Calculations on the reaction Ru(cymene)(tmm)* → Ru(cyclo[C(CH(CH3)2)CHCHC(CH2)CHCH])(tmm)* + H* on Ru(0001) precovered with 7.5 CO per nm² (1.59 nm² cell, cymene: p-cymene, tmm: trimethylenemethane) with rev-vdW-DF2 (remark: this method missed its lab check on clean surfaces' barriers; any barrier to entering the layer is left out) yield an E_TS relative to the gas-phase reactant of -1.33 eV.
Calculations on the reaction Ir(cod)(Cp)* → Ir(cyclo[CCH2CH2CHCHCH2CH2CH])(Cp)* + H* on Ir(211) precovered with 5.5 H per nm² (1.82 nm² cell, cod: 1,5-cyclooctadiene) with r²SCAN+rVV10//rev-vdW-DF2 (remark: the same calculation in rev-vdW-DF2 missed its lab check on clean surfaces' barriers; the barrier may be far too high, as the path may not begin at the reactant's lowest pose) yield an E_TS relative to the gas-phase reactant of -2.41 eV and a transition-state energy relative to that on the clean surface, both referenced to the gas phase of 1.06 eV.